| Compound | Space group | Theory | Result |
|---|---|---|---|
| hexagonal CGePb2 | P63mc | PET-MAD-S 1.6 (machine-learned potential) | G_Hill 23.80 GPa; E_VRH 62.43 GPa; C11 83.46 GPa; C12 39.65 GPa; C13 37.67 GPa; C33 101.5 GPa |
| cubic Co6NbTa | Fm-3m | PET-OMat-S (machine-learned potential) | G_Hill 113.8 GPa; E_VRH 289.4 GPa; C11 306.2 GPa; C12 164.0 GPa; C44 155.8 GPa; ν (Hill average) 0.272 |
| hexagonal Al6CoSi2 | P-62m | SevenNet-0 (machine-learned potential) | G_Hill 12.02 GPa; E_VRH 34.39 GPa; C11 129.2 GPa; C12 92.01 GPa; C13 64.86 GPa; C33 82.41 GPa |
| hexagonal AlKSi | P-6m2 | GGA-PBEsol | G_Hill 23.27 GPa; E_VRH 56.95 GPa; C11 112.8 GPa; C12 35.83 GPa; C13 4.05 GPa |
| rhombohedral As8PdPt3 | R-3 | GGA-PBEsol | G_Hill 83.97 GPa; E_VRH 212.1 GPa; maximum phonon frequency at Γ (simulation cell) 280.2 cm^-1; mixing energy relative to PtAs2 and PdAs2 in the Pa-3 structure 0.661 meV atom⁻¹; ν (Hill average) 0.263; v_L (polycrystal) 5.108 km/s |
| CdHg3ZnSe5 | R3m | PET-OMat-S (machine-learned potential) | G_Hill 15.89 GPa; E_VRH 42.49 GPa; C11 67.95 GPa; C12 31.75 GPa; C13 28.92 GPa; C33 76.56 GPa |
| cubic Cu3HfS4 | P-43m | PET-OMat-S (machine-learned potential) | G_Hill 20.29 GPa; E_VRH 51.15 GPa; C11 80.31 GPa; C12 13.22 GPa; C44 14.32 GPa; ν (Hill average) 0.260 |
| hexagonal GeRh2 | P-62m | PET-OMAD-S (machine-learned potential) | G_Hill 59.40 GPa; E_VRH 163.4 GPa; C11 295.5 GPa; C12 212.9 GPa; C13 174.1 GPa; C33 269.6 GPa |